First-principles data

Within SOGGA, CdN6 (C2) is found to have a volume of 14.4 Å³/atom.
LiAlSe2 (I-42d) was studied in DFT-LDA, where its volume equals 22.2 Å³/atom.
ZrTiNi4 (Cmmm) was studied in r2SCAN meta-GGA, where its volume equals 13.2 Å³/atom.
Be2Cd2SnPb3As8 (C2) was studied in r2SCAN meta-GGA, where its volume equals 26.2 Å³/atom.
Within r2SCAN meta-GGA, ScPdIn2 (Cmcm) is found to have a volume of 20.5 Å³/atom.
Within r2SCAN meta-GGA, Sr2Cu2SiGe3 (Pm) is found to have a volume of 20.3 Å³/atom.
Within r2SCAN+rVV10, Y4Ge2N (I4/mmm) is found to have a volume of 22.6 Å³/atom.
Within DFT (PBEsol), Cs2CeI5Br (Cm) is found to have a volume of 43.7 Å³/atom.
LiPoO2Br (P21/m) was studied in HSE06 hybrid DFT, where its volume equals 18.8 Å³/atom.
Within SevenNet-l3i5 (machine-learned potential), Mn2VCo4Ga (Amm2) (remark: doubtful: it relaxed to a cell whose proportions differ from the given one's by over 8%) is found to have a volume of 11.5 Å³/atom.
Within r2SCAN meta-GGA, Cu8Si3Ge (I4mm) is found to have a volume of 12.9 Å³/atom.
ZnHgSe2 (Cm) was studied in r2SCAN meta-GGA, where its volume equals 25.9 Å³/atom.
Mn3Fe2Co2 (R-3m) was studied in DFT (PBEsol), where its volume equals 10.1 Å³/atom.
Mo2AsP2 (Cm) was studied in r2SCAN meta-GGA, where its volume equals 16.3 Å³/atom.
CaAl2B2O7 (R-3c) was studied in MACE-MPA-0 (machine-learned potential), where its volume equals 13.4 Å³/atom.
Within r2SCAN meta-GGA, W3Cr (Fm-3m) is found to have a volume of 14.9 Å³/atom.